Simulation summary

Within transition-state theory on r2SCAN+rVV10, TiBr4 adsorbed on clean Ru(0001) surface (1.01 nm² periodic slab, gas held at 10 Pa) (remark: the adsorbed molecule has a nearly broken bond) is found to have a log10 θ_mol,eq (fractional, non-reactive) at 250 °C of 0.0. An O atom (bonded to 2 Ga and 1 Zn; 2.67 Å from the defect) at an O vacancy holding one H (charge +1; as H on metal; the missing O was bonded to 2 Ga and 1 Zn; nearest metals Ga at 1.8 Å, Ga at 1.9 Å, Zn at 2.6 Å, Zn at 3.0 Å and Zn at 3.2 Å) in amorphous InGaZnO4 of low density (5.24 g/cm³) was studied in LAK on r2SCAN geometries (remark: such values missed their lab check; a learned potential made the glass; the sign means little, as η is near 1), where its C_Q(¹⁷O) equals 4.76 MHz. Within HISS, near-interfacial V_O in an amorphous HfO₂/SiO₂ bilayer, both layers amorphous (2.0 Å into the amorphous HfO2 from interface 1, total charge +2, reaction: H in the O vacancy + H on a nearby anion → the vacancy + H2) (remark: one path at one site in one model; may include a change elsewhere in the stack; not checked against measurements) is found to have an E_a (forward) of 1.12 eV, an E_a,rev of 0.16 eV and a reaction energy ΔE_r (E_FS − E_IS) of 0.96 eV. rock-salt LaSe in Fm-3m (r2SCAN structure) was studied in PBEsol + Boltzmann transport with a constant mean free path (remark: not checked against measurements; without dispersion, so weakly bound layers or chains may lie too far apart), where its transverse orbital magnetoresistance ratio averaged over three axes for field times mean free path of 100 T nm equals 0.18 %, its transverse orbital magnetoresistance ratio averaged over three axes for field times mean free path of 1000 T nm equals 4.8 %, its orbital magnetoresistance with field parallel to current (average of three axes, B times mean free path = 100 T nm) equals 0.11 % and its orbital magnetoresistance with field parallel to current (average of three axes, B times mean free path = 1000 T nm) equals 1.5 %. Cu(C₂H₅)* → Cu(C₂H₄)* + H* on Cu(111) was studied in optB88-vdW//rev-vdW-DF2 (remark: this method puts whole depositions too far uphill), where its reaction energy at infinite separation of the adsorbed species equals -0.09 eV. SnH₂Br₂ → SnHBr₂ + H (gas phase) was studied in r2SCAN-D4//ωB97X-D3(BJ) (remark: not checked against measurements), where its 0 K bond dissociation energy equals 2.82 eV. CH₃N(C)CH₂CNCH₃_ads on nickel (111) was studied in optB88-vdW//rev-vdW-DF2 (remark: the same calculation in rev-vdW-DF2 missed its lab check), where its formation energy relative to CH₄(g), NH₃(g) and H₂(g) equals 4.95 eV. the reaction MoO(OH)Cl2* → MoOCl2* + OH* on Mo/N-terminated β-Mo2N(001) was studied in rev-vdW-DF2 (remark: this method puts whole depositions too far uphill), where its reaction energy at infinite separation of the adsorbed species equals 0.86 eV. Within HSE06 ΔSCF on r2SCAN geometries, a Zn atom (neighbours O at 1.90, 2.01, 2.08 and 2.20 Å; nearest metal Zn at 3.04 Å; 3.81 Å from the defect) at an O vacancy (charge +2; the missing O was bonded to 3 Ga; nearest metals Ga at 1.7 Å, Ga at 1.9 Å, Zn at 3.1 Å, Zn at 3.3 Å and Ga at 3.4 Å) in amorphous In-Ga-Zn-O (In:Ga:Zn = 1:3:2) (remark: not checked against measurements; a learned potential made the glass; includes a lasting rearrangement of the glass; without the cell's charged background, about 0.2 eV higher per unit of positive charge) is found to have a Zn 2p core-level binding energy shift relative to the Zn average in the defect-free film of 0.67 eV. the gas-phase dissociative electron attachment e⁻ + ZrCl(OMe) → Zr(OMe)⁻ + Cl was studied in PBE0-D3(BJ)//ωB97X-D3(BJ) (remark: not checked against measurements; a ground state's spin is unsure), where its thermochemical threshold at 0 K equals 4.79 eV. one Mo atom on free-standing monolayer 1H-MoSe2 with a vacancy of one Mo and all its six Se neighbours (initial adsorption site, periodic layer of 74 atoms per supercell) was studied in HSE06+rVV10 on r2SCAN+rVV10 geometries, where its HOMO level, with the atom-side vacuum level as zero equals -5.65 eV and its E_LUMO − E_vac (atom side) equals -4.59 eV. The reaction SiCl3CH3(g) → SiCl2CH3* + Cl* (dissociative adsorption) at two neighbouring atoms of a step's edge (bare Si and bare Si) on otherwise hydrogen-covered (0001̄) face of 4H-SiC with bilayer steps (periodic surface cell, 2.62 nm²) was studied in transition-state theory on rev-vdW-DF2//r2SCAN+rVV10 (remark: r2SCAN+rVV10 missed its lab check on barriers; a barrierless path may exist; a higher saddle may lie on the way; a spin crossing wasn't calculated; a structure isn't fully relaxed; its electronic state is in doubt), where its base-10 logarithm of the per-site rate (s⁻¹, per free site) of barrier crossing from the gas at 1 Torr and 1100 °C equals 2.4, its base-10 logarithm of the per-site rate (s⁻¹, per free site) of barrier crossing from the gas at 1 Torr and 1350 °C equals 2.4, its base-10 logarithm of the per-site rate (s⁻¹, per free site) of barrier crossing from the gas at 1 Torr and 1600 °C equals 2.5 and its log₁₀ of the first-order rate constant for reaction from the adsorbed state, in s⁻¹, at 1100 °C equals 11.9. A vacancy of Mg in MgO in Fm-3m (charge +2, spin 2, about D4h symmetry, nucleus: Mg with 6 O at 2.06 to 2.13 Å, 2.13 Å from the atom with the most spin, mean of 4 alike) was studied in HSE06 hybrid DFT (remark: HSE06, which gave the structure, may spread the hole too far; the isotropic part lacks core polarization), where its principal value of A(²⁵Mg) with the lowest magnitude equals 0.85 MHz, its ²⁵Mg HFC principal component A_ii (middle in magnitude) equals 0.93 MHz and its ²⁵Mg HFC principal component A_ii (largest in magnitude) equals 1.07 MHz. CO2 adsorbed on bare NiSi(010), in the setting Pnma, whose b is the shortest axis (coverage 0.89 per nm², intact) was studied in r2SCAN+rVV10 (remark: the thin slab distorts; the surface is metastable, as it has a lower form), where its surface deformation energy equals 0.24 eV, its adsorbate preparation energy equals 3.79 eV, its adsorbate-surface interaction energy relative to the deformed fragments equals -5.35 eV, its nonlocal dispersion component of E_ads equals -0.19 eV, its adsorption ΔZPE equals 0.00 eV and its highest harmonic wavenumber of the adsorbate equals 1759 cm⁻¹. AlHMe2 adsorbed on bare Rh(111) (molecular adsorbate, areal density 1.01 nm⁻²) was studied in r2SCAN+rVV10 (remark: at best metastable, as a reacted form is lower in r2SCAN+rVV10), where its adsorbate net charge from Bader analysis equals 0.79 e and its adsorption-induced work function change equals -0.48 eV. A Cl atom (bonded to Si) of intact adsorbed SiCl4 on clean Mo(110) surface (surface coverage 0.89 nm⁻²) was studied in r2SCAN ΔSCF on r2SCAN+rVV10 geometries (remark: its lab check passed, but had no case like this; at best metastable, as a reacted form is lower; a charge-transfer final state, so the main line may lie higher), where its Cl 2p3/2 XPS peak position on a Fermi-referenced binding-energy scale calibrated with one measured line equals 200.86 eV. gaseous Si(OtBu) (name: (tert-butoxo)silicon) was studied in ωB97X-D3(BJ), where its R_Si–O equals 1.635 Å. Pdᵢ in o-HfO₂ in Pca2₁ was studied in DD-RSH-CAM (remark: a lower state may be missing; this method missed its lab check on levels), where its emission linewidth at 300 K for hole capture by the 0 charge state equals 0.80 eV. Within r2SCAN+rVV10//rev-vdW-DF2, the dissociation of adsorbed CHNH into adsorbed CH and NH on the Si-terminated (112) surface of tetragonal WSi₂ (remark: not checked against measurements; the surface itself rearranges) is found to have a reaction energy at infinite separation of the adsorbed species of -1.26 eV. The band of the umbrella of SiH3 bonded to Si (one mode per cell) at the reacting site after the step SiH4(g) → SiH3* + H* (at an adatom and the nearest rest atom (bare Si and bare Si)) on clean Si(111)-2×2 with adatoms (1.5 nm² cell) was studied in r2SCAN+rVV10 (remark: the product may have lower forms), where its band position (harmonic approximation) equals 857 cm⁻¹ and its harmonic frequency of the deuterated isotopologue (D replacing H) equals 637 cm⁻¹. Within HSE06 on r2SCAN+rVV10 geometries, Si-doped monoclinic HfO₂ (P21/c) with 6.25% of cation sites substituted (in-plane cell vectors of the polar phase's (111) plane scaled by -2% biaxial strain, own orientation of lowest energy, one special quasi-random Hf₃₀Si₂O₆₄ cell) (remark: not checked against measurements; the monoclinic phase is strongly distorted) is found to have a theoretical band-gap energy (counting any defect levels) of 6.14 eV. The reaction O(surface) + 1/2 S2(g) → S(surface) + 1/2 O2(g) on initially clean wurtzite-structure ZnO(101̄0) after S-for-O substitution at 1.5 nm⁻² (1.34 nm^2 surface supercell) was studied in RPBE//r2SCAN+rVV10 (remark: not checked against measurements), where its integral reaction energy at this coverage, averaged from zero coverage equals 0.49 eV. Substitutional Si on the Al site at a pure-edge threading dislocation (b = a) in AlN in P6₃mc (Burgers vector 1/3⟨11-20⟩, line along [0001], glide plane (1-100), core structure: 4 ring, one defect per 10.0 Å of line) was studied in r2SCAN meta-GGA (remark: this method missed its lab check in Si; the clean core has a lower form, which was corrected for), where its segregation energy to the dislocation with E_F at VBM + 0.56 eV, sign chosen so that positive means attraction equals 0.84 eV and its segregation energy to the dislocation with E_F at VBM + 3.09 eV, sign chosen so that positive means attraction equals 1.22 eV. Al on Si's site next to Si on N's site in beta-Si3N4 in P63/m (charge +2, C1 symmetry, atom: the defect's Al, with 4 N as neighbours) was studied in r2SCAN meta-GGA, where its largest eigenvalue of the on-site force-constant matrix (all other atoms held fixed) equals 31.9 eV/Å², its on-site IFC (intermediate axis, other atoms fixed) equals 23.6 eV/Å² and its minimum principal value of the onsite force-constant tensor Φ_ii (all other atoms clamped) equals 12.7 eV/Å².